| compound | space group | case | measured | functional | remark | magnetization M [μB per atom] |
|---|---|---|---|---|---|---|
| rutile VO2 | - | uniaxial [110] strain of -2.25%, laterally clamped | - | r2SCAN meta-GGA | - | 0.33 |
| tetragonal SmLa2O4Cl | P4/mmm, no. 123 | - | - | HSE06 hybrid DFT | - | 0.62 |
| monoclinic Sr2HfIrO6 | C2/m, no. 12 | at p = 10 GPa | - | r2SCAN meta-GGA | - | 0.10 |
| MoNi7 | Fm-3m | -4.5% biaxial strain in the (001) plane | - | r2SCAN meta-GGA | - | 0.27 |
| rhombohedral MnIr2Al4 | R-3m, no. 166 | - | - | DFT-LDA | - | 0.42 |
| hexagonal Ti2PtAl3 | P63/mmc, no. 194 | (0001) in-plane biaxial strain of +1% | - | MS-B86bl | doubtful | 0.40 |
| monoclinic TiMn2Te6 | C2/m, no. 12 | - | - | TM | - | 0.57 |
| NiAs-type CrS | - | lattice parameters set to TiS values | - | r2SCAN meta-GGA | - | 1.79 |
| tetragonal BaLuCuFeO5 | P4mm, no. 99 | +1.5% [110] uniaxial strain | - | DFT (PBEsol) | not the ground state | 0.48 |
| cubic VFeCoGa | F-43m, no. 216 | uniaxial [001] strain of +1.6%, laterally clamped | - | WC | - | 0.24 |
| orthorhombic Cr2Ir3Pt3 | Fmmm, no. 69 | - | - | DFT (PBEsol) | - | 0.49 |
| tetragonal ordered Fe3Ga0.5In0.5 | P4/mmm, no. 123 | - | - | LAK | - | 1.94 |
| tetragonal V4FeTe4 | I4/m, no. 87 | - | - | mBEEF | - | 0.22 |
| tetragonal Co7GeSi6 | P4/mmm, no. 123 | - | - | BEEF-vdW | - | 0.27 |
| tetragonal RbK2CoF5 | P4/mbm, no. 127 | - | - | PBE+U | - | 0.33 |
| MnFe3B4 | Cm | - | - | HISS | - | 1.25 |
| FeMg6Ge2 | P-62m | -4.5% biaxial strain in the (11-20) plane, other dimensions held | - | r2SCAN meta-GGA | - | 0.20 |
| trigonal LiCuVF6 | P312, no. 149 | - | - | HSE06 hybrid DFT | doubtful | 0.11 |
| tetragonal FeZrF6 | P4/mmm, no. 123 | P4/mmm-ordered, unlike-pair fraction 33% | - | r2SCAN meta-GGA | - | 0.53 |
| monoclinic VNbO4 | P21/m, no. 11 | +6.75% [001]/[100] shear strain | - | SCAN | - | 0.33 |
| tetragonal BaPbMnO4 | I4mm, no. 107 | - | - | MS-PBEl | - | 0.00 |
| hexagonal Ni7Sn | P-6m2, no. 187 | -3.6% biaxial strain parallel to (0001), zero out-of-plane strain | - | DFT (PBEsol) | - | 0.23 |
| rhombohedral VSb3S8 | R-3m, no. 166 | - | - | HSE06+D3(BJ) | - | 0.17 |
| SrCaMn8As4 | P2/m | - | - | HSE12 | doubtful: the result may owe much to the strain of another method's geometry | 2.37 |
| NaLaRu2O6 | P4/mmm | - | - | DFT (PBEsol) | - | 0.06 |
| hcp Co | - | 90° magnetic spiral | Co (P63/mmc): saturation moment per atom = 1.7 μB (0 K) | AM05 | - | 0.00 |
| orthorhombic VIrCoNi | Pmmm, no. 47 | - | - | DFT (PBEsol) | - | 0.18 |
| tetragonal ZrPt5Co2 | I4/mmm, no. 139 | alternating spin-up and spin-down (001) planes | - | r2SCAN meta-GGA | - | 0.00 |
| tetragonal CuFeBi | P4/nmm, no. 129 | uniaxial [001] strain of +1.6%, laterally clamped | - | HISS | - | 0.91 |
| tetragonal Sn2FeTe2F2 | P-4m2, no. 115 | - | - | HSEsol | - | 0.00 |
| VMo3Se6Te2 | P3m1 | - | - | r2SCAN+D3(BJ) | - | 0.08 |
| tetragonal Cu2MnHfS4 | I-42m, no. 121 | (010) in-plane biaxial strain of -1% | - | r2SCAN meta-GGA | - | 0.00 |